Computed values

[r²SCAN] SnSeTe, sheet: EA = 5.24 eV
[GGA-PBE] hexagonal MgAl₂SiO₆ (P6̄m2): density = 3.413 g/cc, average distance from each atom to its closest neighbor = 1.802 angstrom, cell parameter a = 3.121 angstrom, mean distance between the aluminum site and the 3 closest atoms = 1.888 angstrom
[HSE] monoclinic SnSi₂O₆ (C2): calculated Eg^dir = 5.435 eV
[PET-OMat-S (machine-learned potential)] orthorhombic Ru₃Ir₂NiCu₂ (C222): incompressibility = 241 GPa